Compound & Functional & Remark & Result \\
\hline
single Sc atom on freestanding graphene with a divacancy whose 4 edge carbons each bind a single H & rev-vdW-DF2 on r2SCAN+rVV10 geometries & not checked against measurements; leaving the opening costs more & barrier to pass through the sheet from where it lands 0.61 eV; barrier to pass through the sheet from its deepest site 0.82 eV \\
the gas-phase reaction Hf(MeCp)Et3 → Hf(MeCp)HEt2 + C2H4 & ωB97M-V & not checked against measurements; the saddle lies below the separated products & activation enthalpy at 298 K (one step) 107.1 kJ/mol; Gibbs energy of activation at 298 K and 1 bar (one step) 120 kJ/mol; Gibbs energy of activation at 500 K and 1 bar (one step) 125 kJ/mol; Gibbs energy of activation at 700 K and 1 bar (one step) 129 kJ/mol; activation entropy at 298 K and 1 bar (one step) -42 J/(mol K) \\